Calculated properties

When cubic ZrN(110) (film thickness 6.4 Å) is calculated with DFT-PBEsol, the WF is 2.99 eV. In experiments on ZrN (Fm-3m), the work function is 3.9 eV. When B20 NiSi(001) (space group P2_13) (film thickness 6.7 Å) is calculated with DFT-PBEsol, the WF is 4.68 eV. In the lab, NiSi (Pnma) shows a work function of 4.82 eV. We ran DFT-PBEsol on δ′-NbN(10-10) (space group P6_3/mmc) (film thickness 10.3 Å) and found that its WF is 3.76 eV. Measurements on NbN (phase not stated) find a work function of 3.92 eV. We ran LDA+SOC on a (11-20)-oriented film of HfSe (approx. thickness 9 Å, Te instead of the outermost Se) and found that its WF is 3.92 eV. When the (0001) surface of Fe2S3 (space group R-3c) (9.1 Å film) is calculated with DFT-PBE (remark: doubtful), the WF is 4.46 eV. When orthorhombic Ta2WCN2(010) (space group Amm2) (film thickness 18.4 Å) is calculated with DFT-PBEsol, the WF is 4.50 eV. When orthorhombic PdSi(001) (film thickness 15.2 Å) is calculated with DFT (LDA), the WF is 4.86 eV. When tetragonal Nb4CN2(100) (space group I-4m2) (film thickness 6.6 Å) is calculated with r²SCAN+SOC, the WF is 3.29 eV. When orthorhombic Hf3O8(010) (space group Cmmm) (film thickness 16.8 Å) is calculated with DFT-PBEsol, the WF is 6.83 eV. We ran DFT-PBEsol on monoclinic IrCoSi2(001) (space group P2_1) (film thickness 4.6 Å) and found that its WF is 4.84 eV. We ran DFT-PBE on tetragonal SrNi2As2(100) (space group I4/mmm) (film thickness 4.2 Å) and found that its WF is 4.58 eV. When orthorhombic ZrTiGe2Si2(110) (space group F222) (film thickness 6.5 Å) is calculated with DFT-PBEsol, the WF is 4.33 eV. When orthorhombic TiTa2Si6(001) (space group C222) (film thickness 19.7 Å) is calculated with DFT-PBEsol, the WF is 4.19 eV. When the (010) surface of TaW (space group Cmmm) (6.9 Å film) is calculated with RPBE, the WF is 4.69 eV. We ran DFT-PBE on a neutral hafnium vacancy in a sheet of HfZrSnSe6 (calculated in a cell of 36 atoms) and found that its WF is 5.99 eV. When orthorhombic Sb2Te3(010) (space group Immm) (film thickness 9.4 Å) is calculated with DFT-PBEsol, the WF is 4.32 eV. In the lab, Sb2Te3 (R-3m) shows a work function of 4.45 eV (bulk material). We ran PW91 on a (110)-oriented film of PtAu (parent-cubic {100} orientation, with a thickness of about 12 Å) and found that its WF is 5.56 eV. When a freestanding sheet of monoclinic WHfSe4 (space group Cm) (1 layer thick) is calculated with DFT (LDA), the WF is 5.83 eV. We ran DFT-PBEsol on orthorhombic PtAgCuZn(110) (space group Pmm2) (film thickness 8.9 Å) (remark: doubtful: the k-mesh, or the interpolation on it, may be too coarse) and found that its WF is 4.95 eV. We ran DFT-PBEsol on orthorhombic TiW(100) (space group Cmmm) (film thickness 7.9 Å) and found that its WF is 3.85 eV. We ran DFT-PBE on a (10-10) film of Ru (about 9 Å thick, with Mo for the outermost Ru) and found that its WF is 4.20 eV. When tetragonal TiMoN(110) (space group I4_1md) (film thickness 5.9 Å) is calculated with DFT-PBEsol, the WF is 3.60 eV. We ran DFT-PBE on orthorhombic ZrCoH3(100) (space group Cmcm) (film thickness 3.5 Å) and found that its WF is 3.59 eV. We ran DFT-PBEsol on the (0001) surface of hcp Ni (space group P63/mmc) (6.0 Å film) and found that its WF is 5.25 eV. In the lab, Ni (Fm-3m) shows a work function of 5.1 eV (measured in UHV).